Simulation summary

CoAl2O4 (Fd-3m), Cu substituting for Co, 1 in 8; r2SCAN+rVV10 (remark: doubtful: the moment doesn't fit the electron count, so bands are partly filled on this k-mesh); total spin moment m_s of the cell 2.292 μB; largest atomic spin magnetic moment 2.470 μB